DFT results

Compound, Space group, Functional, Theoretical band gap Eg [eV]
PuOCl4, "I4/m, No. 87", HSE06, 1.72